First-principles data

an NMR calculation (GIPAW in r2SCAN-L, calibrated on measured shifts) run on CaB2C2 (space group I4/mcm) finished: δ_iso(¹³C) averaged over sites = 116.3 ppm